## TiS [P6̄m2], titanium-site manganese (Mn_Ti), 1 of 18 replaced
SOGGA results
remark: doubtful: it includes the strain energy of another functional's geometry
substitution energy: 2.69 eV

## LaPt₄CuGa₂ [R3̄m], gallium-site silicon (Si_Ga), 1 of 8 replaced
DFT-r2SCAN results
substitution energy: -0.13 eV

## NaCaP(110) surface [F4̄3m], d_slab = 14.2 Å
r2SCAN+D3(BJ) results
calculated direct band gap: 1.975 eV

## Sc₂TiMnSi₂ [P4̄m2]
DFT-PBEsol results
remark: without LO-TO splitting
highest phonon wavenumber at q = 0 (without LO–TO splitting): 382 cm^-1

## HfGeO₄(110) surface [I4₁/amd], d_slab = 11.8 Å
r2SCAN+D3(BJ)-ATM results
calculated band gap E_g: 4.21 eV

## Cs₂TeCl₄Br₂(101) surface [I4/mmm], d_slab = 12.2 Å
rSCAN results
E_vac − E_VBM: 6.17 eV

## CaZnAs [C2/m]
DFT (LDA) results
remark: doubtful: it includes the strain energy of another functional's geometry
formation energy per atom: -0.79 eV/atom

## SrRh₂Sn₂ [Cmme], tin-site antimony (Sb_Sn) (5-fold site), 1 of 12 replaced
DFT-r2SCAN results
density of electronic states g(E) within roughly 0.4 eV on either side of the Fermi level: 0.575 states/eV per atom